{"compound": "CoIr3Sb4Se3Te", "space_group": "R3", "method": "revPBE0", "remark": "doubtful: it includes the strain energy of another functional's geometry", "enthalpy of mixing ΔH_mix from the R3 end members Ir4Sb4TeSe3 and Co4Sb4TeSe3 [meV per atom]": 14.17}
{"compound": "Co2Ir2Sb4TeSe3", "space_group": "P1", "method": "optB88-vdW+U", "remark": "doubtful: it includes the strain energy of another functional's geometry", "enthalpy of mixing ΔH_mix from the R3 end members Ir4Sb4TeSe3 and Co4Sb4TeSe3 [meV per atom]": 2.937}